Calculated properties

| formula | system | functional | remark | nickel 2p3/2 core-electron binding energy shift (ΔCEBE) from the same level in the substrate [eV] |
|---|---|---|---|---|
| bare NiSi(010), in the setting Pnma, whose b is the shortest axis | surface Ni atom (bonded to 4 Si, and to 2 C of the adsorbate; 0.2 Å above the adsorbate-free surface's top heavy atom) beside intact adsorbed benzene, coverage 0.89 per nm² | PBEsol ΔSCF on r2SCAN+rVV10 geometries | its lab check passed, but had no case like this; the thin slab distorts; the surface is metastable, as it has a lower form | -0.53 |